Computed values

Calculations on NaTiSi₂O₆ [P1̄] with r2SCAN+U yield an average phonon frequency of the Na atoms of 191 cm⁻¹, an average phonon frequency of the Ti atoms of 297 cm⁻¹, an average phonon frequency of the Si atoms of 589 cm⁻¹ and an average phonon frequency of the O atoms of 508 cm⁻¹.
With r2SCAN + SOC, we obtain for holes in the valence band of ordered GeTe₀.₇₅S₀.₂₅ [P2/c] (remark: The undoped crystal's own electrons and holes change the coefficient by 10 μV/K or more up to 10¹⁸ per cm³ at 600 K and up to 10¹⁹ at 900 K, and the second set's often at heavier doping and lower temperature too. Those values hang on the gap, and on giving electrons and holes the same relaxation time. r2SCAN usually makes a gap too narrow. HSE06 gives these bands a gap of 0.65 eV) a maximum PF/τ at room temperature of 29 ×10¹⁰ W/(m K² s), a maximum PF/τ at 600 K of 76 ×10¹⁰ W/(m K² s) and a maximum PF/τ at 900 K of 110 ×10¹⁰ W/(m K² s).